Simulation summary

| crystal | space group | method | CBM effective mass [m_e] |
|---|---|---|---|
| orthorhombic RbCaAuS2 | Cmme, no. 67 | MVS | 0.58 |